First-principles data

compound; symmetry; case; functional; ionization energy [eV]
MgBeSn2P4(112) slab; I-4, #82; terminated by 2 P (out of 3 P) over MgBeSn2, from the bulk band edges; HSE06; 5.94
Ba3B2N4; P212121; (011) surface, ending in half a plane of Ba2N2 over Ba, from the bulk band edges; HSE06; 3.45
AgMg2InTe4; I-42m; (110) surface, ending in Mg2Te2 over AgInTe2, from the bulk band edges; HSE06; 6.00
InSbSe3(103) slab; Pnma, #62; terminated by Se over Sb, Se, 2 Se, Se, InSe and Sb, from the bulk band edges; r²SCAN+rVV10; 5.48
zinc thioaluminate(110) slab; I-4, #82; terminated by half a layer of AlS2 over ZnAlS2, from the bulk band edges; r²SCAN; 7.53
Y7ScO12(001) slab; C2/c, #15; terminated by YO2 over YScO2, from the bulk band edges; HSE06; 6.08
NaBeB3O6(110) slab; Pna2_1, #33; terminated by O over Na, from the bulk band edges; HSE06; 8.69
Ba3SrS4(001) slab; P4/mmm, #123; terminated by SrS over BaS, from the bulk band edges; r²SCAN+rVV10; 5.10
Mg2ZnO3(10-12) slab; P-3m1, #164; terminated by Mg2ZnO3 over Mg2ZnO3, from the bulk band edges; r²SCAN; 5.30
BiSc2IrO8(010) slab; Cmmm, #65; terminated by 2 O over BiSc2IrO4, from the bulk band edges; r²SCAN; 6.81
VWO4(110) slab; I4_1md, #109; terminated by 2 O over VW, from the bulk band edges; HSE06; 5.65
cotunnite-type strontium hydride(101) slab; -; terminated by SrH over H, from the bulk band edges; r²SCAN; 4.33
SrYAgSe3; Cmcm; (010) surface, ending in Sr over 2 Se, from the bulk band edges; r²SCAN+rVV10; 3.39
TiP2O6F2(0001) slab; P-3m1, #164; terminated by F over P, from the bulk band edges; r²SCAN+rVV10; 8.17
strontium nitrate(110) slab; Pa-3, #205; terminated by half a layer of O over NO2, from the bulk band edges; r²SCAN; 8.18
C10H8CoN2S2(11-1) slab; C2/c, #15; terminated by H (out of CoH) over C, N, H (out of CH), C, half a layer of C, H, C (out of CH), C, C4H4S2, CN, H, Co (out of CoH) and CoH, from the bulk band edges; r²SCAN+rVV10; 5.82